First-principles data

[GFN1-xTB (tight binding)] ordered Si0.5Ge0.5 [Imm2], -0.5% biaxial strain in the (010) plane: energy relative to the unstrained cell = 0.537 meV/atom, mean in-plane stress, positive in tension = -0.742 GPa